First-principles data

Al-substituted m-phase HfO$_{2}$ (P21/c) with an Al cation fraction of 6.25% and a compensating O-vacancy fraction of 1.56%, clamped to the polar phase's (001) plane at -3% biaxial strain, in its own lowest orientation, one quasi-random Hf30Al2O63 cell; r²SCAN (remark: not checked against measurements); mean static k value at fixed strain: 16.9; zero-frequency out-of-plane permittivity, strain-clamped, with the long axis along the film normal and an in-plane twofold axis: 14.8; orientationally averaged ε$_{∞}$: 4.50; lowest principal static dielectric constant at constant strain: 14.1; intermediate principal low-frequency dielectric constant at constant strain, ionic plus electronic: 17.8; largest principal static ε$_{r}$ at constant strain: 18.9
Rh(111) with Ru in a quarter of its top layer; r2SCAN+rVV10 (remark: the program warned about an electronic state; the slab's magnetism may be an artefact; the added element's arrangement is assumed); WF: 5.24 eV
amorphous InGaZnO4 with 6.9 OH per nm², reaction O-H* + MoO2Cl2 → O-MoO2Cl* + HCl (first ligand exchange), 1.16 nm² cell; transition-state theory on HSE06-D3(BJ)//r2SCAN+rVV10 (remark: r2SCAN+rVV10 missed its lab check on barriers; one patch of a glass that a learned potential made; the products lie above the transition state); base-10 logarithm of the rate constant (s⁻¹) at 100 °C, with the adsorbed state as the initial state: 4.7; base-10 logarithm of the rate constant (s⁻¹) at 200 °C, with the adsorbed state as the initial state: 6.4; base-10 logarithm of the rate constant (s⁻¹) at 300 °C, with the adsorbed state as the initial state: 7.5; base-10 logarithm of the rate constant (s⁻¹) at 400 °C, with the adsorbed state as the initial state: 8.3
elementary step CH$_{3}$CH* → CH$_{3}$C* + H* on the Ni-terminated (100) surface of δ-Ni$_{2}$Si (axes b < a < c); harmonic transition-state theory on r2SCAN+rVV10//rev-vdW-DF2 (remark: the same calculation in rev-vdW-DF2 missed its lab check on barriers); log10(k$_{1}$/s⁻¹), forward step, T = 200 °C: 6.7; log10(k$_{1}$/s⁻¹), forward step, T = 300 °C: 7.8; log10(k$_{1}$/s⁻¹), forward step, T = 400 °C: 8.6; log10 k$_{b}$ (s⁻¹ per site, unit coverages) at 300 °C: 7.1
sphalerite-type Al$_{0.67}$Sc$_{0.33}$N with Lu occupying 16.7% of the cation sublattice, stress-free, one quasi-random Al24Sc16Lu8N48 cell; r2SCAN+rVV10; CN_eff(N): 3.8; mean interatomic distance from N to its bonded neighbors: 1.996 angstrom
perovskite-type SrTiO$_{3}$/BaTiO$_{3}$ superlattice with (110) interfaces, 1 and 3 cation planes in turn, stress-free, space group Pm; r2SCAN+rVV10 (remark: not checked against measurements); ⟨Ba–X⟩ bond length: 2.820 angstrom; shortest Ba–X bond (X = any bonded atom): 2.755 angstrom; CN_eff(Ba): 11.9; maximum atomic displacement of Ba relative to its ideal position: 0.09 angstrom; ⟨Sr–X⟩ bond length: 2.773 angstrom; shortest Sr–X bond (X = any bonded atom): 2.691 angstrom
amorphous SiO$_{2}$ surface bearing 4.1 OH groups per nm², reaction [C2H3O2]* + Hf(MeCp)2Me2 → Me* + [C2H3O2]Hf(MeCp)2Me (Hf(MeCp)2Me2 = dimethylbis(methylcyclopentadienyl)hafnium) at a full inhibitor layer of acetic acid (bound by AcOH + OH* → C2H3O2* + H2O; 3.4 per nm²), 1.45 nm² cell; HSE06-D3(BJ)//r2SCAN+rVV10 (remark: not checked against measurements; an unconfirmed saddle; one patch of a glass that a learned potential made; the slab has a lower form); ΔE$_{TS}$ (vs. separated reactants): 0.59 eV; surface reaction barrier starting from the adsorbed state: 1.55 eV
a shorted capacitor of wurtzite Al0.67Sc0.33N (0001) between Al(111) electrodes, 8 cation planes thick, ordered alloy with zigzag chains of the rarer cation, fcc Al strained to fit the film, abrupt single-domain model, with 1/3 N removed for each outermost cation at its top interface, at the top electrode; RPBE on r2SCAN+rVV10 geometries (remark: the same calculation in r2SCAN+rVV10 missed its lab check; an electrode reconstructed; includes any change in the interface's bonding); electron barrier change ΔΦ$_{n}$ upon polarization switching (away from the electrode minus toward it): 0.24 eV
formation of the HCHO⁺/CF$_{3}$⁻ ion pair in electron collisions with free OCH$_{2}$CF$_{3}$ molecules, parent molecule: 2,2,2-trifluoroethoxyl radical; CCSD(T)//ωB97X-D3(BJ) (remark: not checked against measurements); E$_{th}$ (thermochemical, 0 K): 9.86 eV
rhombohedral AlF$_{3}$, substitutional boron on the aluminum site; DD-RSH-CAM (remark: the host's gap may be too wide); (2-/-) double acceptor level above the valence band: 14.94 eV; (2-/-) double acceptor level below the conduction band: 0.58 eV
InAs (indium arsenide), substitutional beryllium on the indium site, charge -1, no free-carrier scattering, 1e20 defects/cm³; PBEsol (partly with r2SCAN force constants) + T-matrix and Boltzmann transport (remark: the same calculation in r2SCAN missed its lab check on dopants that give free carriers; the host's gap nearly or wholly closes in this functional); average mass-only phonon-defect scattering rate at 0.5 THz: 0.060 ns⁻¹; average mass-only phonon-defect scattering rate at 1 THz: 1.3 ns⁻¹; average mass-only phonon-defect scattering rate at 1.5 THz: 15 ns⁻¹; average mass-only phonon-defect scattering rate at 2 THz: 40 ns⁻¹
5-layer stack of WS2 in AbA CaC BcB CaC AcA stacking, sites lettered from the bottom, anions in capitals; optB86b-vdW (remark: not checked against measurements); E$_{v}$ vs. top-surface vacuum level: -5.343 eV; energy of the conduction band bottom with the top-side vacuum level set to zero: -4.236 eV
pseudomorphic vanadium on niobium (110); rev-vdW-DF2 (remark: the same calculation in r2SCAN+rVV10 missed its lab check on wetting; the program warned about an electronic state); monolayer binding energy per adatom, relative to atoms in vacuum, for the first ML (> 0 if bound): 5.19 eV
hexagonal Ru (P6$_{3}$/mmc), Si randomly substituted for Ru, 6.2 per 100 lattice sites; GGA-PBEsol; r.m.s. atomic displacement √⟨u²⟩ relative to the lattice sites: 0.03 angstrom; largest principal strain against the perfect crystal at equal volume (in any cell, uncertain by up to 2 points): 0.3 %
gaseous ZnMe(iBu), name: isobutyl(methyl)zinc; ωB97M-V//ωB97X-D3(BJ) (remark: not checked against measurements); adiabatic IE: 8.35 eV
bare Cu(111), reaction [C4H9S]* + AlMe2(OiPr) → Me* + [C4H9S]AlMe(OiPr) (AlMe2(OiPr) = isopropoxodimethylaluminium) at a full inhibitor layer of butanethiol (bound by BuSH → C4H9S* + ½ H2; 6.1 per nm²), less one molecule per cell,, 1.48 nm² cell; rev-vdW-DF2//r2SCAN+rVV10 (remark: not checked against measurements); ΔE$_{rxn}$ (separated reactants → adsorbed products): 0.24 eV
an O vacancy in amorphous In-Ga oxide (In:Ga = 1:1), 180-atom sample no. 6, Fermi level at the conduction band minimum, against ½O2; HISS (remark: a learned potential made the glass; not checked against measurements); E$_{f}$ + E$_{m}$ (lowest formation energy, long-range migration barrier), q = +2: 4.25 eV
a-Zr$_{2}$Al$_{2}$O$_{7}$, one H2O molecule, at one cell's lowest site, centred 1.93 Å from the nearest atom of the undisturbed glass, closest contact H to O 1.76 Å; r2SCAN on r2SCAN+rVV10 geometries (remark: not checked against measurements; a learned potential made the glass; for the intact gas, which may also react with the glass); binding energy of the dissolved species in the host (free gas as zero, negative if bound): 0.27 eV
amorphous In-Ga-Zn oxide (In:Ga:Zn = 10:1:1), In atom (bonded to 6 O; 2.56 Å from the defect) at an O vacancy holding two H (charge +2; as one H on metal and a hydroxyl; the missing O was bonded to 2 In, 1 Ga and 1 Zn; nearest metals In at 2.1 Å, Zn at 2.2 Å, In at 2.2 Å, Ga at 2.4 Å and Ga at 3.7 Å); r²SCAN (remark: not checked against measurements; a learned potential made the glass; without the cell's charged background, about 0.2 eV higher per unit of positive charge; with the core hole its sign may differ); initial-state contribution to the In 1s binding energy shift from the average over In atoms in the defect-free film: 0.27 eV; In 1s binding energy shift in the initial-state approximation, relative to the same atom without the defect: 0.33 eV
amorphous In-Ga-Zn oxide (In:Ga:Zn = 2:3:1), O atom (bonded to 1 In, 1 Ga and 1 Zn; to 1 In and 2 Ga without the defect; 2.58 Å from the defect) at interstitial H (charge -1; as H on metal; nearest metals Ga at 1.6 Å, Zn at 1.7 Å, Ga at 2.5 Å, Ga at 3.0 Å and In at 3.0 Å); r²SCAN (remark: such values missed their lab check; a learned potential made the glass; usually not the lowest form at this charge; includes a lasting rearrangement of the glass; the sign means little, as η is near 1); ¹⁷O quadrupole coupling C_Q (eQV_zz/h): 3.99 MHz; η (EFG): 0.94
monoclinic O$_{2}$Zr, substitutional mercury on the zirconium site, net spin 0 μB at charge 0 and 1 μB at charge -1, in a metastable form at charge 0; r²SCAN (remark: a lower electronic state was found; one charge is never the lowest (negative U); such values missed their lab check); relaxation energy in charge state 0, from the equilibrium geometry of charge state -1: 0.62 eV; Huang–Rhys factor in charge state 0, starting from the geometry of charge state -1: 17; effective vibrational quantum ħΩ at charge 0 along the generalized coordinate Q between charge states 0 and -1: 25 meV; relaxation energy in charge state -1, from the equilibrium geometry of charge state 0: 0.91 eV; Huang–Rhys factor in charge state -1, starting from the geometry of charge state 0: 29; effective vibrational quantum ħΩ at charge -1 along the generalized coordinate Q between charge states 0 and -1: 25 meV
the gas-phase dissociation Ta(O)H(OiPr)2⁺ (rearranged) → Ta(O)H(OiPr) + OiPr⁺ (rearranged); ωB97M-V//ωB97X-D3(BJ) (remark: not checked against measurements); ΔE of dissociation at 0 K: 3.77 eV
bare Si(100) p(2×2) surface with tilted dimers, surface Si atom (bonded to 3 Si, and to Cl of the adsorbate; 0.3 Å below the adsorbate-free surface's top heavy atom) beside reacted SiHCl3 (split into Cl2HSi (on Si) and Cl (on Si)), coverage 0.85 per nm²; HSE06 ΔSCF on r2SCAN+rVV10 geometries (remark: its lab check passed, but had no case like this; other products may be lower); Si 2p3/2 binding energy (referenced to the vacuum level of the adsorbate-free surface, calibrated to one measured line): 105.18 eV; Si 2p3/2 binding energy shift relative to the substrate peak: 0.88 eV
SiO2 on Si(001), Si atom (bonded to 5 O at 1.65 to 1.81 Å; 1.8 Å from the defect's centre; 3.6 Å into the amorphous SiO2 from the interface) at an O dangling bond (backed by one Si) (charge -1; 4.0 Å into the amorphous SiO2 from the interface) in a stack; HSE (remark: one small model of the interface); ground-state Si partial charge from intrinsic atomic orbitals: 1.79 e
amorphous 1:3:6 indium-gallium-zinc oxide, O atom (bonded to 1 In, 1 Ga and 2 Zn at 2.01 to 2.19 Å), defect-free, quenched sample 2; HSE06 on r2SCAN geometries (remark: such values missed their lab check; a learned potential made the glass; the sign means little, as η is near 1); ¹⁷O quadrupole coupling C_Q (eQV_zz/h): 2.81 MHz
adsorbed HCl on bare Co(0001), coverage 1.19 per nm², reacted: split into Cl (on Co) and H (on Co), 1 Cl-H bond opened; vdW-DF2 (remark: the same calculation in r2SCAN+rVV10 missed its lab check; other products may be lower); reactive adsorption energy from the gas (negative if exothermic): -1.49 eV
β-Si3N4(0001) with 6.0 NH2 and 6.0 NH per nm², etch step (*N)2SnF2 + HCl(g) → (*N)SnClF2 + *NH (HCl breaking the Sn-N back bond; once the site has reacted with 1 HF; Sn in place of the reacting Si atom; the site also has a dative bond to *NH2), 1.50 nm² cell; r2SCAN+rVV10 (remark: not checked against measurements; other bonds change too); net energy change from non-interacting reactants to product at the preferred site among those tested: -1.31 eV
the aqueous equilibrium C4H5NO2 ⇌ C4H4NO2⁻ + H⁺, ligand, in any protonation state: succinimidate; LC-ωPBE-D3(BJ)/SMD//B3LYP-D4 with no outer waters and a literature proton hydration energy (remark: the same calculation in ωB97M-V/SMD missed its lab check; the method's mean absolute error on like measurements is 3.8 log units); −log K$_{a}$ at 25 °C: 14.9
amorphous HfO2 with 6.7 OH per nm², reaction O-H* + benzaldehyde → O-(benzaldehyde·H)*, 1.19 nm² cell, gas at 10 Pa; transition-state theory on rev-vdW-DF2//r2SCAN+rVV10 (remark: this method missed its lab check on sticking probabilities; one patch of a glass that a learned potential made; the product can fall back, so it assumes a further step that takes 1 s; with estimated vibrations); log10 of the net turnover frequency in s⁻¹ at 150 °C, neglecting competing reactions: -8.7; log10 of the net turnover frequency in s⁻¹ at 250 °C, neglecting competing reactions: -9.9; log10 of the net turnover frequency in s⁻¹ at 350 °C, neglecting competing reactions: -10.7; log10 of the net turnover frequency in s⁻¹ at 450 °C, neglecting competing reactions: -11.2
reaction of Br$_{2}$ with GeH$_{2}$(GeH$_{3}$)$_{2}$ in water to give HBr and GeHBr(GeH$_{3}$)$_{2}$, undissociated molecules at 1 mol/L in pure water, no explicit solvent; ωB97M-V/C-PCM//B3LYP-D4 (remark: checked against only a few measurements); ΔG$_{rxn}$ at 25 °C: -185.1 kJ/mol
a free-standing (0001) film of 4 cation layers cut from wurtzite (P63mc) GaN, 2×2 cell, with 3 × (OH⁻ added on the positive face and H⁺ added on the negative face) per 35 Å² cell; r2SCAN+rVV10 (remark: not checked against measurements; sensitive to the arrangement of H; the k-mesh can miss a band edge); ionisation energy of the positively polarised face: 5.12 eV; E$_{vac}$ − E$_{VBM}$ at the negative polar surface: 4.43 eV; P+ surface electron affinity: 2.83 eV; EA (negative polar face): 2.13 eV; computed VBM–CBM gap (counting any surface states): 2.30 eV
aqueous cleavage of the Si-O bond of SiF-O at a corner of the cube Si8O12, whose other corners bear H (a cluster model of SiO2) by water, 3 further explicit waters, in pure water, associative path; r2SCAN-D4/SMD//B3LYP-D4 (remark: this method missed its lab check; the change with temperature is unreliable); log10 k (Eyring, per bond, k in s⁻¹, 80 °C, pure water): 3.2; log10 k (Eyring, per bond, k in s⁻¹, 160 °C, pure water): 3.4